Simulation summary

Ru(0001)-(2×2) with 0.25 ML of O in hcp sites, Cl atom (bonded to Mo, and to 2 Ru of the surface) of intact adsorbed MoOCl4, coverage 0.99 per nm² by r2SCAN ΔSCF on r2SCAN+rVV10 geometries (remark: not checked against measurements; at best metastable, as a reacted form is lower) => ΔBE(Cl 2p3/2) vs. Cl bonded to Mo in MoOCl4(g) (adsorbate-free surface work function Φ added) -1.82 eV, Cl 2p3/2 BE shift, initial-state part (adsorbate-free surface WF added, reference: Cl bonded to Mo in gas-phase MoOCl4) 0.70 eV, Cl 2p3/2 BE shift due to final-state effects, referenced to Cl bound to Mo in MoOCl4 vapor (WF of the adsorbate-free surface added to the BE) -2.52 eV
the aqueous equilibrium [Ti(OH)4(H2O)2] + C6H8O7 ⇌ [Ti(C6H5O7)(OH)(H2O)2] + 3 H2O, ligand, in any protonation state: citrate by ωB97M-V/SMD//B3LYP-D4 with 12 explicit outer waters (remark: not checked against measurements, and ωB97M-V/SMD's mean absolute error on binding constants is 1.8 log units) => log_10 K (25 °C) 13.2, standard Gibbs free energy change for the reaction at 25 °C -75.6 kJ mol⁻¹
bare (100) face of TiN, C atom (in C8H10O2Ru; bonded to O and Ru; C-O 1.20 Å, C-Ru 1.84 Å) of the adsorbed product of the step Ru(dmbd)(CO)3 → Ru(dmbd)(CO)2* + CO* (dmbd = 2,3-dimethylbutadiene), coverage 0.86 per nm² by r2SCAN on r2SCAN+rVV10 geometries (remark: the product may have lower forms) => Bader atomic charge q(C) in the electronic ground state 0.69 e, q_Bader(C) with the core hole (hole charge included) 0.01 e, extra electrons in the adsorbate's Bader volumes with the core hole relative to the ground state (overestimate of charge transfer) 0.78
clean Pt(111) vs. amorphous HfO2 with 6.7 OH/nm², initial uptake of MoO2Cl2 with no inhibitor, precursor at 10 Pa by transition-state theory on optB88-vdW//r2SCAN+rVV10 (no better than guessing on published processes) (remark: r2SCAN+rVV10 missed its lab check on sticking probabilities; first steps on ideal surfaces, not a film's selectivity; one patch of a glass that a learned potential made; the limits are for a further step that takes 1 s or no time; this approach missed its lab check on selectivity; uptake on Pt(111) is rough) => lower bound on the orders of magnitude by which uptake is faster on Pt(111) than on HfO2 at 250 °C -5.6, lower bound on the orders of magnitude by which uptake is faster on Pt(111) than on HfO2 at 400 °C -8.1, lower bound on the orders of magnitude by which uptake is faster on Pt(111) than on HfO2 at 550 °C -9.7, upper bound on log10 of the uptake-rate ratio, Pt(111) to HfO2, at 250 °C 0.0, upper bound on log10 of the uptake-rate ratio, Pt(111) to HfO2, at 400 °C 0.0, upper bound on log10 of the uptake-rate ratio, Pt(111) to HfO2, at 550 °C 0.1